Calculated properties

C18H12AuS12 in P-1 | N12 (remark: doubtful: it includes the strain energy of another functional's geometry) | formation enthalpy: 0.08 eV/atom
Pd₇Au in Fm-3m | RPA@r²SCAN | formation enthalpy: -0.06 eV/atom